- bare Mo(110) versus amorphous Si3N4 with 4.3 NH2 and 4.3 NH per nm², initial uptake of MoCl5 after the inhibitor butanal (100 Pa; a full layer wherever it stays), precursor at 10 Pa: transition-state theory on r2SCAN+rVV10 (no better than guessing on published processes) (remark: this method missed its lab check on sticking probabilities; first steps on ideal surfaces, not a film's selectivity; one patch of a glass that a learned potential made; the limits are for a further step that takes 1 s or no time; the slab has a lower form; this approach missed its lab check on selectivity; uptake on Mo(110) is rough; uptake on Si3N4 may be too high) lower limit of log10 of the uptake rate on Mo(110) over that on Si3N4 (400 °C) -2.6, lower limit of log10 of the uptake rate on Mo(110) over that on Si3N4 (550 °C) -4.9, upper limit of log10 of the uptake rate on Mo(110) over that on Si3N4 (400 °C) -1.4, upper limit of log10 of the uptake rate on Mo(110) over that on Si3N4 (550 °C) -1.5